DFT results

Q: What does DD-RSH-CAM give for the O self-interstitial (O_i) in lanthanum disilicate (No. 1)?
A: The transition level ε(-2/-1) measured from the VBM is 4.32 eV and the transition level ε(-2/-1) measured down from the CBM is 3.54 eV.

Task: estimate the r2SCAN with HSE06 band edges result for a H vacancy defect (VH) in barium hydroxybromide (No. 62).
Answer: transition level ε(0/+1) measured from the VBM 0.77 eV, transition level ε(0/+1) measured down from the CBM 4.98 eV, transition level ε(-1/0) measured from the VBM 2.21 eV and transition level ε(-1/0) measured down from the CBM 3.54 eV

Task: estimate the r2SCAN with HSE06 band edges result for F on O's site in Ba2Ti4O9F2 (C2/m) (site 4i at 0.12 0 0.35) (remark: further charges may be stable).
Answer: transition level ε(0/+1) measured from the VBM 3.54 eV and transition level ε(0/+1) measured down from the CBM 0.58 eV

Q: What does DD-RSH-CAM give for a F vacancy defect (VF) in tetragonal potassium bifluoride?
A: The transition level ε(-1/+1) measured from the VBM is 10.24 eV and the transition level ε(-1/+1) measured down from the CBM is 3.79 eV.

Task: estimate the HSE06 result for Ge on As's site in In3AsSe6 (P-1).
Answer: transition level ε(-1/+1) measured from the VBM 0.77 eV and transition level ε(-1/+1) measured down from the CBM 0.64 eV

Q: What does r2SCAN with HSE06 band edges give for a Ge atom occupying an As lattice site (GeAs) in As2Ba3O16P4 (No. 15)?
A: The transition level ε(-1/+1) measured from the VBM is 2.46 eV and the transition level ε(-1/+1) measured down from the CBM is 3.71 eV.

Task: estimate the r2SCAN with HSE06 band edges result for a N vacancy defect (VN) in Mg3N4SiSr (No. 88) (at (0.05, 0.08, 0.2), Wyckoff 16f) (remark: further charges may be stable).
Answer: transition level ε(+2/+3) measured from the VBM 0.49 eV, transition level ε(+2/+3) measured down from the CBM 3.27 eV, transition level ε(+1/+2) measured from the VBM 1.07 eV, transition level ε(+1/+2) measured down from the CBM 2.70 eV, transition level ε(0/+1) measured from the VBM 3.41 eV and transition level ε(0/+1) measured down from the CBM 0.35 eV

Q: What does HSE06 give for the O self-interstitial (O_i) in FO3ScTe (No. 52) (remark: further charges may be stable)?
A: The transition level ε(-2/0) measured from the VBM is 2.19 eV and the transition level ε(-2/0) measured down from the CBM is 2.40 eV.

Q: What does HSE06 give for Si on Ga's site in CuGaTeS (Cc) (remark: further charges may be stable)?
A: The transition level ε(-1/+1) measured from the VBM is 1.47 eV and the transition level ε(-1/+1) measured down from the CBM is 0.15 eV.

Task: estimate the HSE06 result for a Na atom occupying a B lattice site (NaB) in Al7BN8 (No. 8).
Answer: transition level ε(0/+1) measured from the VBM 0.70 eV, transition level ε(0/+1) measured down from the CBM 4.36 eV, transition level ε(-2/0) measured from the VBM 1.50 eV and transition level ε(-2/0) measured down from the CBM 3.56 eV

Q: What does r2SCAN+rVV10 with HSE06 band edges give for Cr on Y's site in Ba2YAlSe5 (P-1) (remark: further charges may be stable)?
A: The transition level ε(0/+1) measured from the VBM is 0.19 eV, the transition level ε(0/+1) measured down from the CBM is 2.34 eV, the transition level ε(-1/0) measured from the VBM is 1.75 eV and the transition level ε(-1/0) measured down from the CBM is 0.78 eV.

Task: estimate the DD-RSH-CAM result for a Cl vacancy defect (VCl) in ClDyMoO4 (No. 12) (remark: further charges may be stable; 4f levels left out).
Answer: transition level ε(0/+1) measured from the VBM 3.71 eV and transition level ε(0/+1) measured down from the CBM 1.52 eV

Q: What does r2SCAN give for the complex formed by a Zn atom occupying a Sn lattice site and a Ga atom occupying a Sn lattice site (ZnSn–GaSn) in rutile tin dioxide (remark: the host may rearrange around Ga_Sn–Zn_Sn(0); the host may rearrange around Ga_Sn–Zn_Sn(-1))?
A: The transition level ε(-1/0) measured from the VBM is 0.43 eV.

Q: What does DD-RSH-CAM give for an O vacancy defect (VO) in B6BrK3O10 (No. 160) (3a position with (x, y, z) = (0, 0, 0.66)) (remark: further charges may be stable)?
A: The transition level ε(0/+2) measured from the VBM is 4.89 eV and the transition level ε(0/+2) measured down from the CBM is 3.95 eV.

Q: What does HSE06 give for the complex formed by a Mg atom occupying an Al lattice site and a Mg atom occupying an Al lattice site (MgAl–MgAl) in wurtzite aluminum nitride?
A: The transition level ε(0/+1) measured from the VBM is 0.05 eV, the transition level ε(0/+1) measured down from the CBM is 5.55 eV, the transition level ε(-1/0) measured from the VBM is 0.52 eV, the transition level ε(-1/0) measured down from the CBM is 5.08 eV, the transition level ε(-2/-1) measured from the VBM is 1.59 eV and the transition level ε(-2/-1) measured down from the CBM is 4.01 eV.

Q: What does r2SCAN+rVV10 with HSE06 band edges give for a F atom occupying a Te lattice site (FTe) in AgInSeTe (No. 9)?
A: The transition level ε(0/+1) measured from the VBM is 0.91 eV and the transition level ε(0/+1) measured down from the CBM is 0.01 eV.

Q: What does r2SCAN+rVV10 with HSE06 band edges give for a F vacancy defect (Va_F) in vanadium oxytrifluoride (No. 14) (atomic position 4e: 0.41, 0.61, 0.81) (remark: further charges may be stable)?
A: The transition level ε(0/+1) measured from the VBM is 3.24 eV, the transition level ε(0/+1) measured down from the CBM is 2.16 eV, the transition level ε(-1/0) measured from the VBM is 5.26 eV and the transition level ε(-1/0) measured down from the CBM is 0.14 eV.

Q: What does r2SCAN with HSE06 band edges give for an Al atom occupying a Be lattice site (AlBe) in BeCd4S5 (No. 82)?
A: The transition level ε(0/+1) measured from the VBM is 2.56 eV and the transition level ε(0/+1) measured down from the CBM is 0.03 eV.

Q: What does r2SCAN+rVV10 with HSE06 band edges give for Pt vacancy in 1T-PtS2 (P-3m1)?
A: The transition level ε(0/+2) measured from the VBM is 0.07 eV, the transition level ε(0/+2) measured down from the CBM is 1.15 eV, the transition level ε(-1/0) measured from the VBM is 0.83 eV, the transition level ε(-1/0) measured down from the CBM is 0.39 eV, the transition level ε(-2/-1) measured from the VBM is 0.84 eV and the transition level ε(-2/-1) measured down from the CBM is 0.38 eV.

Q: What does DD-RSH-CAM give for the In self-interstitial (In_i) in orthorhombic lanthanum indate (No. 62)?
A: The transition level ε(+1/+3) measured from the VBM is 3.74 eV and the transition level ε(+1/+3) measured down from the CBM is 1.54 eV.

Q: What does HSE06 give for an O vacancy defect (VO) in O9P2Te2 (No. 9) (4a position with (x, y, z) = (0.07, 0.09, 0.17)) (remark: further charges may be stable)?
A: The transition level ε(0/+2) measured from the VBM is 2.92 eV, the transition level ε(0/+2) measured down from the CBM is 2.15 eV, the transition level ε(-2/0) measured from the VBM is 4.04 eV and the transition level ε(-2/0) measured down from the CBM is 1.03 eV.

Q: What does r2SCAN with HSE06 band edges give for a Hf vacancy defect (VHf) in Hf2N2O (No. 1) (1a position with (x, y, z) = (0.3, 0.04, 0.75)) (remark: further charges may be stable)?
A: The transition level ε(-4/+2) measured from the VBM is 1.32 eV and the transition level ε(-4/+2) measured down from the CBM is 1.84 eV.

Q: What does r2SCAN with HSE06 band edges give for a N atom occupying a S lattice site (NS) in copper germanium sulfide (No. 44) (2b (0, 0.5, 0.26))?
A: The transition level ε(-1/0) measured from the VBM is 0.04 eV and the transition level ε(-1/0) measured down from the CBM is 0.61 eV.

Q: What does PBE0 give for Na at an interstitial site (Na_i) in quartz (silica) (No. 154) (remark: the host may rearrange around Na_i(-1))?
A: The transition level ε(-1/+1) measured from the VBM is 7.18 eV.